DFT results

Task: estimate the DFT (r2SCAN) result for the (010) face of Ti-Ta-Mn compound Ti4TaMn (C2/m, No. 12) (4.4 Å thick layer).
Answer: work function 4.20 eV